Calculated properties

The (001) face of Nb2Mo (I4/mmm) (9.7 Å thick layer) was studied in DFT-PBEsol, where its density of states within about 0.2 eV of the Fermi energy equals 1.219 states/eV per atom.